{"compound": "hexagonal Ni2SeTe", "space_group": "P-6m2", "method": "HSEsol", "calculated E_g [eV]": 0.00}
{"compound": "Bi2SSe2", "system": "free-standing 2D crystal, bilayer, parallel stacking, Se over Se", "method": "LDA (VWN)", "calculated E_g [eV]": 0.61}
{"compound": "InGaPAs", "space_group": "Pm", "system": "1 + 1 superlattice", "method": "DFT-PBE", "remark": "doubtful: the gap is so narrow that the bands may be crossed or inverted", "calculated E_g [eV]": 0.11}
{"compound": "trigonal GaAlSb2", "space_group": "P3m1", "method": "WC", "remark": "doubtful: the gap is so narrow that the bands may be crossed or inverted", "calculated E_g [eV]": 0.13}
{"compound": "monoclinic SnGeSeS", "space_group": "Pm", "system": "2:2 superlattice", "method": "DFT-HSE06", "calculated E_g [eV]": 0.45}
{"compound": "MoWN2", "space_group": "P3m1", "system": "2 + 2 superlattice", "method": "DFT-r2SCAN", "calculated E_g [eV]": 0.00}
{"compound": "tetragonal MnFePtNi", "space_group": "P4mm", "method": "DFT-PBE", "calculated E_g [eV]": 0.00}
{"compound": "trigonal GeSi3", "space_group": "P3m1", "method": "DFT-PBEsol", "calculated E_g [eV]": 0.27}
{"compound": "Hf2SnSiO8", "space_group": "I-4m2", "method": "HSE06@PBE", "calculated E_g [eV]": 5.33}
{"compound": "Mn6AgZnCN", "space_group": "P4mm", "system": "1 + 1 superlattice", "method": "DFT-PBE", "calculated E_g [eV]": 0.00}
{"compound": "WSeTe", "system": "sheet, two layers, turned 180°, Te over Se", "method": "rev-vdW-DF2", "calculated E_g [eV]": 0.83}
{"compound": "tetragonal NaLaTiSnO6", "space_group": "P4/mmm", "system": "2:2 superlattice", "method": "DFT (LDA)", "calculated E_g [eV]": 1.83}
{"compound": "MoTe2", "system": "free-standing 2D crystal, bilayer, one layer rotated by 180°, Te directly above Te", "method": "HSE06@PBE", "calculated E_g [eV]": 1.51}
{"compound": "tetragonal La2Y2SbBi3", "space_group": "P4/mmm", "system": "1:1 superlattice", "method": "DFT-PBE", "calculated E_g [eV]": 0.00}
{"compound": "NbSeTe", "system": "free-standing 2D crystal, bilayer, one layer rotated by 180°, Se directly above Te", "method": "DFT (LDA)", "calculated E_g [eV]": 0.00}
{"compound": "orthorhombic NaNbO3", "space_group": "Amm2", "method": "GW (G0W0 from PBE)", "calculated E_g [eV]": 3.57, "experiment": "NaNbO3 (orthorhombic perovskite, Pbcm): band gap = 3.45 eV"}